Simulation summary

Q: What does r2SCAN+rVV10 give for HgCs2F in C2/m, No. 12?
A: The shortest Cs–F distance is 2.82 Å and the nearest-neighbour Hg–Hg distance is 2.94 Å.

Task: estimate the r2SCAN+U+rVV10 result for TiH2I3 in P63/mmc, No. 194.
Answer: in-plane electron effective mass m*ab 23 mₑ and electron effective mass me* along the c direction 1.9 mₑ